Simulation summary

- AgAsS2 in R-3, (01-12) surface: r²SCAN+rVV10 surface energy γ 0.39 J/m²
- La2AlVO6 in P21/c: r²SCAN+U mass per unit volume 6.50 g/cm^3, decomposition energy (negative if stable) 9 meV/atom
- Mg4Te3Se in P-4m2: HSE high-frequency dielectric constant ε∞ 4.79, lowest optical phonon frequency ω_opt(Γ) 47 cm-1, wavenumber of the highest vibrational mode at the Brillouin zone center with TO–LO splitting 302 cm-1
- LiAg6Cd in P4/mmm: r²SCAN volume per atom 17.2 Å^3/atom
- HfZr5N4 in C2/m: derived from Eliashberg theory (on r²SCAN's linear response, with PBEsol's spin-orbit correction) depairing current density Jd of the defect-free crystal 19.4 MA/cm²
- ZnSc4N3 in P6_3/mmc: r²SCAN shear elastic modulus 75 GPa, E-modulus 191 GPa
- KNaO in P4/nmm: G0W0@r²SCAN calculated Eg,dir − Eg (G0W0, no excitonic effects) 0.11 eV
- CuAu-I GaAlAs2: r²SCAN mass per unit volume 4.48 g/cm^3, decomposition energy (negative if stable) 4 meV/atom, crystal binding energy relative to isolated atoms 3.58 eV per atom
- TmTa2Fe9 in R-3m: r²SCAN (remark: 4f moments left out) maximum local moment m_max 2.66 Bohr magnetons, volume magnetization μ0M 1.30 T, abs(P(EF)) 7 %, energy of the lowest non-ferromagnetic order relative to the ferromagnetic state 124 meV per magnetic atom
- La2CdGe3 in Pnma: GGA-PBEsol mass per unit volume 6.95 g/cm^3, decomposition energy (negative if stable) 8 meV/atom, N(EF) 0.19 per eV per atom
- Mg5SeS4 in I4/mmm, temperature: 300, mass of: Se, mass: 32.1: Boltzmann equation in the hybrid HSE06, with Se's mass set to 32.1 coherence fraction κC/κL at 300 K (HSE06 phonon BTE, one element's mass changed) 8.88 %, 4ph share of the total scattering rate of heat-carrying phonons at 300 K (HSE06 phonon BTE, mass substitution on one element) 17.9 %, κL-weighted median phonon MFP at 300 K (HSE06 BTE, one element's atomic mass modified) 26.5 nm, κL along a at 300 K (HSE06 BTE, one element's mass changed) 8.98 W/m·K, κph,b (300 K, HSE06 BTE, modified mass for one atomic species) 8.98 W/m·K, lattice thermal conductivity along the c axis at 300 K (BTE, HSE06) with the atomic mass of one element altered 7.38 W/m·K
- MnCr2O8 in P-1: r²SCAN+U shear elastic modulus 18 GPa, E-modulus 43 GPa